Simulation summary

W5Mo3 (space group P4/mmm), neutral W vacancy (site 2 of 3), 32-atom cell, Mo-rich by r²SCAN => defect formation enthalpy ΔH$_f$ 3.58 eV